First-principles data

At the PET-OMAD-S (machine-learned potential) level, CdInSiSnSr4 [Cm, monoclinic] shows a formation energy of -0.5 eV per atom.
At the DFT (PBEsol) level, MgSr2Zn [Fm-3m, cubic] shows a formation energy of -0.1 eV per atom.
At the DFT (r2SCAN) level, C40 NbSi2 shows a formation energy of -0.5 eV per atom. In the lab, NbSi2 (P6222) shows a formation enthalpy of -32.1 kcal/mol, or -0.464 eV/atom (298 K).
At the BEEF-vdW level, Ge2TaTi2 [P4/mbm, tetragonal] shows a formation energy of -0.6 eV per atom.
According to r²SCAN+SOC, BiIrTh [F-43m, cubic] has a formation energy of -0.8 eV per atom.
According to DFT (PBEsol), CsFeF4 [Pbcm] (remark: not the ground state) has a formation energy of -2.4 eV per atom.
At the LAK level, CoMo2NiTi4 [I4/mmm, tetragonal] (remark: doubtful: it includes the strain energy of another functional's geometry) shows a formation energy of -0.1 eV per atom.
According to DFT (r2SCAN), LaRhNP [P4/nmm] has a formation energy of -1.4 eV per atom.